An indium-for-magnesium substitution (In_Mg) in monoclinic SrMgCu2Ga2 (#12) (1 in 4) was studied in HSE06 hybrid DFT, where its N(E) within ~0.4 eV of EF equals 0.323 states/eV per atom. A bromine-for-sulfur substitution (Br_S) (site 1 of 3) in wurtz-stannite copper zinc silicon sulfide (1 in 16) was studied in DFT (PBEsol), where its M_tot per cell equals 1 μ_B and its maximum site-projected spin moment equals 0.239 μ_B. The (100) surface of Pt5Sn (Cmmm) (10.0 Å film) was studied in TM, where its work function equals 5.2 eV. Within HSE06 hybrid DFT, neutral hydrogen in an interstitial position (H_i) in orthorhombic Au8Ag3In2 (#65) (26-atom cell) is found to have a N(E) within ~0.4 eV of EF of 0.257 states/eV per atom. Within DFT (PBEsol), a neutral Rb vacancy in RbLiCl2 (P4/nmm) (32-atom cell, from the pure elements) is found to have an energy of formation of 5.1 eV. hexagonal Fe3Co7 (#187) was studied in r2SCAN meta-GGA, where its N(E) within ~0.4 eV of EF equals 0.886 states/eV per atom, its spin polarisation of the electronic states near the Fermi level equals -71.21 % and its maximum site-projected spin moment equals 2.851 μ_B. Within sX-LDA, Cd substituting for Cu in Cu2InFeSe4 (I-42m) (1 in 8) is found to have a M_tot per cell of 19.25 μ_B and a maximum site-projected spin moment of 4.321 μ_B. Within r2SCAN meta-GGA, a neutral vacant gold site (Va_Au) in tetragonal Ag2AuVS4 (#121) (32-atom cell, from the pure elements) is found to have an energy of formation of 0.2 eV.